Simulation summary

Compound; Space group; System; Method; Remark; Conduction-band effective mass [mₑ]
InAl2P2As; P3m1; +2.25% shear strain between [1-100] and [11-20]; LAK; -; 0.38
Pb3ZrTi2O9; Cm; +1% biaxial strain parallel to (001); DFT-PBEsol; doubtful; 0.89
ZrHfO4; P21212; -; DFT-PBE; -; 1.40
Ta2O5; Cmmm; -1% biaxial strain parallel to (001); DFT-PBEsol; doubtful; 0.39
AgBP2S6; -; atomically thin sheet; DFT-PBE; -; 0.69
Mg2TiGeO6; R3; in the unit cell of Mg2SnGeO6; DFT-PBE; doubtful; 2.08
In2GaAlO6; P-6m2; -; PBE+D3(BJ); -; 0.22
Cd2V2O7; Fd-3m; -; TPSS; -; 0.70